DFT results

Formula	Symmetry	Method	CIELAB lightness	a* (CIELAB colour)	CIELAB yellow-blue coordinate b*	C* value in CIELAB color space
Nb2Pt9Ga	P4/mmm	DFT (r2SCAN)	81	0.00	-4	4